Computed values

Compound, Space group, Case, Method, Half the trace of the surface stress tensor (tensile positive) [N/m]
monoclinic Ca3P4Pd2 (010) surface, C2/m, terminated by Ca3P4Pd2 over Ca3P4Pd2, r²SCAN, -0.7
cubic Al2Pd (110) surface, Fm-3m, terminated by half a plane of Al2Pd over Al2Pd, r²SCAN, -0.1
Ba3SrBiO6, R-3, "(01-12) surface, ending in half a plane of Ba2Sr2 over O", r²SCAN, 1.2
orthorhombic InLi2 (110) surface, Cmcm, terminated by Li over Li and In, r²SCAN, 0.2
rhombohedral Ba2Ca3Sr6 (10-11) surface, R-3m, "terminated by Sr over Ca, Ba, Sr, Sr, Sr, Ca and Sr", r²SCAN, 0.1
rhombohedral Fe6Ge4Sc (0001) surface, R-3m, terminated by half a plane of ScGe2 over 3 Fe, r²SCAN, 1.5
triclinic STa6 (010) surface, P-1, terminated by Ta over Ta and S, r²SCAN, 2.0
orthorhombic In2Sc5Te2 (100) surface, Cmce, terminated by Te over 2 Sc, r²SCAN, 1.3
orthorhombic DyGaPd2 (001) surface, Pnma, terminated by 2 Pd over DyGa, r²SCAN, 0.7
orthorhombic H2O5Sr3V2 (101) surface, Immm, "terminated by half a plane of Sr over H, Sr and O", r²SCAN, 0.6
alpha-silver gallium oxide (01-15) surface, -, terminated by half a plane of Ag over O, r²SCAN, 1.1
orthorhombic O14PW4 (001) surface, P2_12_12_1, "terminated by O over WO, O, O and W", r²SCAN, -1.0
cubic Ga4Mo (110) surface, Im-3m, terminated by half a plane of Ga over MoGa2, r²SCAN, 1.5
orthorhombic AlPtSc (101) surface, Pnma, terminated by ScPt over Sc, r²SCAN, 2.0
CoNi2, Immm, "(013) surface, ending in CoNi2 over CoNi2", r²SCAN, 2.1
stannite Cu2CdSnS4, I-42m, "(001) surface, ending in half a plane of Cu over 2 S", r²SCAN, -0.1
monoclinic P7Sr (001) surface, P2_1/c, "terminated by P over P, P, P, P and P", r²SCAN, 0.2
tetragonal InMg2Zn (001) surface, P4/mmm, terminated by half a plane of In over Mg, r²SCAN, 0.3
orthorhombic barium metatantalate (010) surface, Pbam, terminated by half a plane of Ba over O, r²SCAN, -0.6
monoclinic Cu5Ga2Zn2 (510) surface, C2/m, terminated by Ga over Cu5Zn2, r²SCAN, 1.0
monoclinic FeMn2N8Sr8 (010) surface, C2/m, terminated by FeMn2N8Sr8 over FeMn2N8Sr8, r²SCAN, 0.9
tetragonal Ba2FeGe2O7 (100) surface, P-42_1m, terminated by Ba over O and GeO, r²SCAN+U, -0.5
BaMgZn2Al, I-4m2, "(001) surface, ending in half a plane of Ba over Zn", r²SCAN, -0.2
hcp Au, P63/mmc, "(10-11) surface, ending in Au over Au", r²SCAN, 2.1